When Mo on Hf's site in monoclinic HfO2 [P21/c] (charge -2, spin 1, about C1 symmetry) is calculated with DD-PBE0 on HSE06 geometries (remark: this charge is never the stable one), the N↑ − N↓ summed over all Hf atoms is -0.07 electrons, the N↑ − N↓ summed over all Mo atoms is 1.78 electrons and the N↑ − N↓ summed over all O atoms is 0.29 electrons.
When the Au_{i} defect in α-quartz silica (total magnetization (μB): 1 for q = 0, 0 for q = -1, metastable minimum for q = 0) is calculated with hybrid DFT (HSE06) (remark: one charge is never the lowest (negative U); such values missed their lab check), the luminescence band width at 0 K for capture of an electron by the defect with charge 0 is 0.57 eV and the luminescence band width at 0 K for capture of a hole by the defect with charge -1 is 0.55 eV.
When the Ca_{Al} defect in aluminum [#225] is calculated with r2SCAN + defect scattering theory, the Δρ0/c in the dilute limit is 2.99 μΩ cm per at.%.
We ran B2GP-PLYP-D3(BJ)//ωB97X-D3(BJ) on the gas-phase dissociative ionization e⁻ + MoCl5(SMe) → MoCl5 + SMe⁺ + 2 e⁻ (remark: not checked against measurements) and found that its thermochemical onset at 0 K is 9.97 eV.
We ran RPBE//r2SCAN+rVV10 on the reaction H(g) + H* → H2(g) (abstraction by a radical) at a surface P atom on H-covered InP(001)-2×2 (one H on each dimer, 1.39 nm² cell) (remark: r2SCAN+rVV10 missed its lab check on barriers; no saddle was found) and found that its max(Ej − Ei) over all states i and later states j of the reaction path, including the desorbed state is 0.00 eV.
When H loss from adsorbed cyclopentadienyl to give cyclo[CCHCHCHCH]* and H* on Ru(10-15) is calculated with harmonic transition-state theory on optB88-vdW//rev-vdW-DF2 (remark: the same calculation in rev-vdW-DF2 missed its lab check on barriers), the log₁₀ of the forward rate constant kf (s⁻¹) at 200 °C is 8.9, the log₁₀ of the forward rate constant kf (s⁻¹) at 300 °C is 9.6, the log₁₀ of the forward rate constant kf (s⁻¹) at 400 °C is 10.1 and the log10 of the site-normalized backward rate constant in s⁻¹ at unit coverages, 300 °C is 6.6.
When the reaction BHF2* → BF2* + H* on Rh(111) is calculated with harmonic transition-state theory on rev-vdW-DF2 (remark: this method missed its lab check on barriers; no saddle, as the path falls straight to the products; a reactant or product has no intact minimum), the log10 of the site-normalized backward rate constant in s⁻¹ at unit coverages, 300 °C is 5.3.
We ran ωB97M-V/C-PCM//B3LYP-D4 on water-induced Si–Si bond scission in the Si(SiH3)2(OH)-SiH3 cluster model of silicon in aqueous solution (direct mechanism in pure water, no adduct, 2 extra explicit H2O) (remark: this method missed its lab check) and found that its relative Gibbs energy of the pre-reactive complex (25 °C, separated reactants as zero) is 14.7 kJ/mol, its Gibbs energy at 25 °C of the activated complex (forming Si···O, breaking Si···Si, transfer of 4 H) minus that of the isolated reactants is 129.0 kJ/mol and its G(product complex) − G(separated reactants) at 25 °C is -75.4 kJ/mol.
When wz-Al0.67Sc0.33N with a cation-site Y concentration of 16.7% ((0001) thin film under -1% biaxial strain, one quasirandom Al24Sc16Y8N48 supercell, monodomain state) is calculated with r2SCAN+rVV10, the clamped-ion e33 is -0.54 C/m2, the internal-strain contribution to the piezoelectric constant e33 is 3.16 C/m2 and the clamped-ion C33 is 331 GPa.
When SrPd5 [#191] is calculated with TASK (remark: not checked against measurements), the Fermi surface area (both spin channels included) is 29.0 Å⁻², the vF (Fermi-surface average) is 4.82 ×10⁵ m/s and the N(EF) is 0.830 states/(eV atom).
When La on Hf's site in HfZrO4 [Pc] (polar orthorhombic phase, Hf and Zr in alternate (001) planes, charge +2, spin 3/2, about C1 symmetry, nucleus: La with 8 O at 2.29 to 2.95 Å, part of the defect, 4.66 Å from the atom with the most spin) is calculated with hybrid DFT (HSE06) (remark: a lower, rearranged state exists; the defect's images may have set the spin's place; the isotropic part lacks core polarization), the ¹³⁹La isotropic hyperfine coupling constant is 46.9 MHz and the ¹³⁹La dipolar hyperfine term A_dip (A∥ = A_iso + 2A_dip) is 13.4 MHz.
When the elementary step AlBr2I* → AlBr2* + I* on the Al-terminated (110) surface of γ-TiAl is calculated with r2SCAN+rVV10//rev-vdW-DF2 (remark: the same calculation in rev-vdW-DF2 missed its lab check; the saddle is mainly another motion than the bond's breaking; the slab's lower magnetic state isn't used), the activation energy from the adsorbed reactant is 0.08 eV and the ETS relative to the gas-phase reactant is -2.23 eV.
We ran ωB97M(2)//PBE0-D3(BJ) on the gas-phase reaction Nb(NEtMe)5 → Nb(NHMe)(NEtMe)4 + C2H4 (remark: not checked against measurements) and found that its single-step enthalpy barrier at 298 K is 290.7 kJ/mol.
When the band of the antisymmetric Si-C stretch of CH3 bonded to Si (mixed with the rock of CH3 bonded to Si; 2 modes per cell) at the reacting site after the step Si-H* + SiMe3(NMe2) → Si-SiMe3* + HNMe2 on (0001) face of 4H-SiC with each surface silicon capped by a single hydrogen atom (A_cell = 1.0 nm²) is calculated with DFT-PBEsol (remark: the product may have lower forms), the intensity-weighted average harmonic wavenumber is 664 1/cm.
We ran scalar-relativistic r2SCAN on an isolated pair of neutral Mn and Lu atoms (lowest electronic state found, spin-unrestricted) and found that its ⟨S^2⟩ at 0.7 Å separation is 0.00, its ⟨S^2⟩ at 0.8 Å separation is 0.00, its ⟨S^2⟩ at 0.9 Å separation is 0.00, its ⟨S^2⟩ at 1 Å separation is 0.00, its ⟨S^2⟩ at 1.1 Å separation is 0.00 and its ⟨S^2⟩ at 1.2 Å separation is 0.00.
When CH3CH(CH3)OH(ads) → CH3C(CH3)OH(ads) + H(ads) on the Ir(111) surface is calculated with rev-vdW-DF2 (remark: not checked against measurements), the reaction energy with each species adsorbed separately is -0.17 eV.
We ran r2SCAN-D4//ωB97X-D3(BJ) on electron-attachment-induced NH2 loss from gas-phase SiCl(NH2)3 giving SiCl(NH2)2⁻ (remark: not checked against measurements) and found that its thermochemical onset at 0 K is 3.11 eV.
We ran DFT (r2SCAN) on an O atom (neighbours Ga at 1.88 Å (which has 4 O), Ga at 1.89 Å (3 O), Ga at 1.92 Å (4 O); 3.01 Å from the defect) at an O vacancy (charge 0; the missing O was bonded to 1 In and 2 Ga; nearest metals Ga at 1.7 Å, In at 1.9 Å, Ga at 2.4 Å, In at 3.3 Å and Ga at 3.4 Å) in amorphous InGaZnO4 (cooled at 3 K/ps) (remark: such values missed their lab check; a learned potential made the glass) and found that its nuclear quadrupole coupling constant C_Q of ¹⁷O is 5.14 MHz and its quadrupolar asymmetry is 0.60.
When gaseous Mo(PF3)2⁺ (sextet, cation of: bis(trifluorophosphine)molybdenum) is calculated with ωB97M-V//ωB97X-D3(BJ) (remark: the doublet is spin-contaminated, so the true gap may differ much; a ground state's spin is unsure), the relative electronic energy of the doublet (sextet = 0) is 0.64 eV.
When the F_{O} defect in corundum (aluminum oxide) (charge state +1) is calculated with DFT (r2SCAN) (remark: such values missed their lab check, which had only other elements), the average change in aluminum 2p binding energy from its perfect-crystal value for 2 atoms 1.9 Å from the defect center (initial-state approximation) is 0.75 eV and the average change in aluminum 2p binding energy from its perfect-crystal value for 2 atoms 2.2 Å from the defect center (initial-state approximation) is 0.71 eV.
We ran HSE06 + transition-state theory with a kT/h prefactor on an O vacancy near the interface of Al2O3 on cation-terminated In0.5Ga0.5As(001) (1.0 Å into the amorphous Al2O3 from interface 1, the upper cation-terminated (001) face of In0.5Ga0.5As against Al2O3, total charge +1, reaction: H in the O vacancy → the vacancy + H on a nearby anion) (remark: one path at one site in one model; not checked against measurements) and found that its log10 of the ZPE-corrected forward rate constant in s⁻¹ at 125 °C is -16.8, its log10 of the ZPE-corrected forward rate constant in s⁻¹ at 400 °C is -4.4, its log10 of the ZPE-corrected reverse rate constant in s⁻¹ at 125 °C is 2.9 and its log10 of the ZPE-corrected reverse rate constant in s⁻¹ at 400 °C is 7.2.
When the reaction Ni(Me-amd)2(g) + SiH2I2(g) → NiSi(s) + 2 HMe-amd(g) + I2(g) (HMe-amd: N,N'-dimethylacetamidine, Me-amd: N,N'-dimethylacetamidinate) is calculated with r2SCAN+rVV10//rev-vdW-DF2 (remark: this method missed its lab check, putting depositions too far uphill), the ΔE_elec of reaction is -1.05 eV, the Gibbs free energy change at 200 °C for gaseous reactants and products each at 1 bar is -1.46 eV, the Gibbs free energy change at 300 °C for gaseous reactants and products each at 1 bar is -1.58 eV and the Gibbs free energy change at 400 °C for gaseous reactants and products each at 1 bar is -1.70 eV.
When the reaction MoO2Br2* → MoO2Br* + Br* on Mo(110) precovered with 10.7 H per nm² (1.12 nm² cell) is calculated with r2SCAN+rVV10//rev-vdW-DF2 (remark: the same calculation in rev-vdW-DF2 missed its lab check on clean surfaces' barriers; it may split as it lands; the layer rearranges into a higher form than its reference, and a lower one may exist), the activation energy from the adsorbed reactant is 0.22 eV.
When As-doped ferromagnetic Co(0001) (one Co site substituted, 1.9 Å below the surface) is calculated with rev-vdW-DF2, the height of the arsenic atom over the uppermost atoms of the pristine surface is -1.96 Å, the distance of As from the ideal lattice position is 0.02 Å, the As–Co nearest-neighbour distance is 2.49 Å, the Bader charge on As is -0.20 e, the change in the slab's magnetic moment is -2.8 μB and the max. host atom displacement is 0.07 Å.
We ran harmonic transition-state theory on rev-vdW-DF2 on decomposition of adsorbed CH3C to adsorbed CH3 and adsorbed atomic carbon on Al/Co-terminated CoAl(110) (remark: this method missed its lab check on barriers) and found that its log₁₀ of the forward rate constant kf (s⁻¹) at 200 °C is -4.1, its log₁₀ of the forward rate constant kf (s⁻¹) at 300 °C is -1.1 and its log₁₀ of the forward rate constant kf (s⁻¹) at 400 °C is 0.9.
When the gas-phase reaction WF6 + NH3 → WF5(NH2) + HF is calculated with transition-state theory on r2SCAN-D4//PBE0-D3(BJ) (remark: not checked against measurements; the barrier from the reactants' complex may be much higher), the base-10 logarithm of the per-molecule reaction rate in s⁻¹ at 200 °C and p(co-reactant) = 100 Pa is -6.7, the base-10 logarithm of the per-molecule reaction rate in s⁻¹ at 300 °C and p(co-reactant) = 100 Pa is -5.0 and the base-10 logarithm of the per-molecule reaction rate in s⁻¹ at 400 °C and p(co-reactant) = 100 Pa is -3.8.
When the ionization of [Cu(C2H8N2)(H2O)3]²⁺ in water to H⁺ and the conjugate base [Cu(C2H8N2)(OH)(H2O)2]⁺ (ligand, in any protonation state: ethylenediamine) is calculated with ωB97M-V/SMD//B3LYP-D4 with no outer waters and a literature proton hydration energy (remark: this method missed its lab check; the method's mean absolute error on like measurements is 4.1 log units), the pK_a at 25 °C is 5.7 and the standard reaction Gibbs energy at 25 °C is 32.6 kJ/mol.
When an O atom (neighbours Ga at 1.90 Å (which has 3 O), Zn at 1.98 Å (4 O), Zn at 2.08 Å (4 O), Zn at 2.09 Å (4 O); 3.1 Å from the defect) at an O vacancy (charge +1; the missing O was bonded to 2 Ga and 2 Zn; nearest metals Ga at 1.8 Å, Ga at 1.8 Å, Zn at 2.3 Å, Zn at 2.4 Å and Zn at 3.5 Å) in amorphous Ga-Zn oxide (Ga:Zn = 1:1) is calculated with DFT (r2SCAN) (remark: a learned potential made the glass; this form is never the stable one in HSE06), the s-channel spin population in the atom's projector augmented-wave sphere is 0.007 electrons and the atomic p spin population (PAW sphere) is 0.049 electrons.
We ran transition-state theory on optB88-vdW//r2SCAN+rVV10 on WCl5 adsorbed on bare Cu(111) surface (10 Pa gas pressure, 0.88 nm² cell) (remark: not checked against measurements) and found that its log10(θ) at adsorption-desorption equilibrium for the intact molecule, 250 °C, reactions ignored is 0.0.
When a Si dangling bond (backed by three Si, a model of the Pb1 centre) (charge 0; spin moment 1 μB; 0.8 Å into the Si from the interface; nearest its centre are Si at 0.0 Å, Si at 2.4 Å and Si at 2.4 Å) in a stack of SiO2/Si(001) (model 4) is calculated with PBEsol on HSE06 geometries (remark: atoms' shifts narrowly missed their lab check; one small model of the interface), the initial-state O 1s binding energy shift due to the defect, for a single atom 4.1 Å from the defect centre is -0.02 eV.
When interstitial In inside the layer in free-standing monolayer InSe is calculated with dielectric-dependent range-separated hybrid r2SCAN, the stable charge state at midgap Fermi level is 1 e, the highest stable charge state is 1 e and the most negative thermodynamically stable charge is -1 e.
We ran hybrid DFT (HSE06) on the Fe_{i} defect in zinc blende SiGe [#216] (ordered-alloy cell, N↑ − N↓ equivalent to 3 μB with defect charge +1 and 2 μB with defect charge 0) (remark: such values missed their lab check) and found that its luminescence band width at 0 K for capture of an electron by the defect with charge +1 is 0.11 eV and its luminescence band width at 0 K for capture of a hole by the defect with charge 0 is 0.12 eV.